PBEsol predicts that Zn substituting for Al in Y2CoAl (space group P4/mmm) (1 in 8) has a substitution energy E_sub of 0.17 eV. HSE12 gives the (110) surface plane of tetragonal ordered Fe2Ga0.5Al2.5 (space group P4/mmm) (6.2 Å slab) a near-Fermi-level density of states (DOS, window half-width ≈ 0.2 eV) of 0.169 states/eV per atom, a spin polarization near EF of -19.71 % and a largest local spin magnetic moment μ_spin of 2.929 μB. HSE06 predicts that cubic Ba2TiSnO6 (space group Fm-3m) has a density of 6.725 g cm⁻³, a mean nearest-neighbour distance of 2.162 angstrom, a unit-cell parameter a of 8.096 angstrom, a mean nearest-neighbour (NN) distance of titanium for a coordination number of 6 of 1.974 angstrom and a mean nearest-neighbour (NN) distance of tin for a coordination number of 6 of 2.074 angstrom. PBEsol+DMFT predicts that In replacing vanadium in alpha-Sr2VO4 (substituted fraction x = 1/5) has a largest long-lived d-shell local moment in the paramagnetic state of 0.616 μB and a maximum equal-time d-shell moment of 1.518 μB.